First-principles data

Formula, Symmetry, Case, Theory, Remark, Result
the reaction SiHCH2CHCH2* → SiCH2CHCH2* + H* on Co/Si-terminated CoSi2(110), -, -, harmonic transition-state theory on optB88-vdW//rev-vdW-DF2, the same calculation in rev-vdW-DF2 missed its lab check on barriers; the saddle has no imaginary mode on a rigid slab, "log10 of the backward rate constant in s⁻¹ (300 °C, per site at unit coverages) 9.8"
TiN(100) (clean surface), -, "reaction C5H13O2Si* → C3H7* + C2H6O2Si* at a full inhibitor layer of trimethoxy(propyl)silane (bound by Si(nPr)(OMe)3 → SiC5H13O2* + CH3O*; 1.7 per nm²), supercell area of 1.78 nm²", transition-state theory on optB88-vdW//r2SCAN+rVV10, r2SCAN+rVV10 missed its lab check on layers' densities and losses; an unconfirmed saddle; the products may lie far above their lowest places; the saddle may be that of another motion; with estimated vibrations, log10 of the reverse rate constant in s⁻¹ (250 °C) 12.4
"indium-doped zinc blende Al0.83Sc0.17N, 8.33 at.% on the cation sublattice", -, "0 GPa, Al36Sc8In4N48 quasirandom supercell, single configuration", PBEsol, not checked against measurements, lattice constant a 4.503 Å
Nb(N(CH3)2)5 adsorbed on Si-terminated NbSi2(10-12), -, -, rev-vdW-DF2, this method missed its lab check on binding energies, harmonic free energy of adsorption at 10 Pa (200 °C) 0.48 eV; harmonic free energy of adsorption at 10 Pa (300 °C) 0.77 eV; harmonic free energy of adsorption at 10 Pa (400 °C) 1.06 eV
an O vacancy with added NH near the interface of amorphous HfO2 on amorphous In2O3, -, 6.5 Å into the amorphous In2O3 from interface 1, r²SCAN, one site in one model; the passivant doesn't stay bonded at the defect; not checked against measurements, binding energy (positive if bound) relative to a free NH radical (charge +1 before and after) 3.80 eV
amorphous Al2O3 between W(110) electrodes with 6.2 more O per nm², -, O atom (bonded to 3 Al at 1.78 to 1.91 Å; 3.7 Å into the amorphous Al2O3 from the electrode's outer plane) in a stack, PBEsol ΔSCF on r2SCAN geometries, "atoms' shifts narrowly missed their lab check; one small model of the interface; the stack has a lower, rebuilt form; the shift's zero is unsure by a few tenths of an eV", core-level O 1s binding-energy shift (relative to the mean line 3 to 5.5 Å from the metal in the amorphous Al2O3) -0.46 eV; initial-state part of the O 1s shift (relative to the mean line 3 to 5.5 Å from the metal in the amorphous Al2O3) -0.42 eV; final-state (screening) part of the O 1s shift (relative to the mean line 3 to 5.5 Å from the metal in the amorphous Al2O3) -0.04 eV
O + Cd system (two neutral atoms in free space), -, "lowest-energy state found, with respect to the isolated atoms", scalar-relativistic r2SCAN, not checked against measurements, interaction energy (1.8 Å apart) -0.925 eV; interaction energy (2 Å apart) -1.294 eV
"fluorinated monoclinic ZrO2(-111), with 18.0 F per nm²", -, "reaction ZrBr* + F* + HBr(g) → ZrBr2* + HF(g) at a top Zr atom (originally bonded to already come out onto the surface, 6.4 Å from its site, and has 6 F), in a rebuilt form of the surface, 1.33 nm² cell", r2SCAN+rVV10, "not checked against measurements; a state may be metastable; the surface has many rebuilt forms, and lower ones may exist; the surface is metastable, as it has a lower form", reaction energy of the ligand's uptake 0.23 eV
WSi2, I4/mmm, "Ta migration by the vacancy mechanism, on W's site, paired with a vacancy of W, rich limits set by the pure elements or spontaneous vacancies, ignoring other compounds", RPBE on r2SCAN geometries, the same calculation in r2SCAN missed its lab check; may not be converged with the cell's size; a structure wasn't relaxed in its final electronic state; an upper bound; diffusion in real samples may be far faster, activation energy of diffusion with equilibrium vacancies (W-rich) 9.43 eV; activation energy of diffusion with equilibrium vacancies (Si-rich) 8.52 eV
oxygen interstitial near the heterointerface of an amorphous Al2O3 film on amorphous InGaZn4O7, -, "a-InGaZn4O7, distance to interface 2: 0.6 Å, bonded neighbors at q = 0: 1 In, 1 O, 1 Zn, at q = -2: 1 Al, 2 In, 1 Zn", r²SCAN, one site in one model; shallow levels aren't counted, stable charge with the Fermi level at the VBM of amorphous InGaZn4O7 0.00 e; stable charge with the Fermi level at the CBM of amorphous InGaZn4O7 -2 e
the reaction cyclo[CCCH2CH2CHCHCH2CH]* → cyclo[CCCH2CHCHCHCH2CH]* + H* on Rh(211), -, -, rev-vdW-DF2, this method missed its lab check, activation barrier from the adsorbed reactant 0.66 eV
Mo(CO)3* dissociation to Mo(CO)2* + CO* on β-Mo2N(001) (Mo/N termination), -, -, rev-vdW-DF2, the saddle has no imaginary mode on a rigid slab, Mo-C distance in the transition state (breaking bond) 2.71 Å; net Bader charge on the adsorbate in the transition state -2.03 e; zero-point correction to the forward barrier -0.03 eV
3C-SiC (F-43m) with Ga on 1.56% of the Si sites (7.6×10²⁰ cm⁻³), -, "periodic array of neutral dopants, at the undoped r2SCAN lattice, no spin-orbit coupling", HSE06 on r2SCAN geometries, not checked against measurements; its carriers are neither clearly free nor bound, shift of the conduction band edge on doping (aligned at the host's cores) 0.054 eV; spectral weight kept by the conduction band edge 99 %; share of the conduction band edge on Ga 1.0 %
"Si(100)-(2×1), with one NH2 and one H on each dimer, and every NH2 on the same side of the row", -, "etch step (*Si)2(*SiH)Si(NH2) + H2O(g) + H2O(g) → (*Si)(*SiH)Si(NH2)(OH) + *SiH + H2O(g) (H2O breaking the Si-Si back bond, with a second H2O as the proton's relay), 1.18 nm² cell", r2SCAN+rVV10, -, "Si-O distance at the transition state (a bond that the reaction forms) 1.71 Å; O-H distance at the transition state (a bond that the reaction forms) 1.08 Å; Si-H distance at the transition state (a bond that the reaction forms) 1.96 Å; O-H distance at the transition state (a bond that the reaction breaks, shorter of two) 1.12 Å; O-H distance at the transition state (a bond that the reaction breaks, longer of two) 1.38 Å; Si-Si distance at the transition state (a bond that the reaction breaks) 3.45 Å"
GaAs (F-43m) with Zn on 3.7% of the Ga sites (8.1×10²⁰ cm⁻³), -, "periodic array of neutral dopants, at the undoped r2SCAN lattice, no spin-orbit coupling", LAK on r2SCAN geometries, not checked against measurements, Fermi level below the valence band edge 0.243 eV; Fermi level below the conduction band edge 1.609 eV
4H-SiC (space group P6₃mc) in which Te replaces 2.78% of the Si atoms (1.3×10²¹ cm⁻³), -, "dopants: neutral and periodic, site: quasi-cubic, neighbors: 4 C, lattice: undoped r2SCAN, site symmetry: m, SOC: off", TASK on r2SCAN geometries, "not checked against measurements; another form is close in energy, and other methods may prefer it; one dopant per cell can't show mixed charge states", number of free carriers per dopant in the host's bands 0.00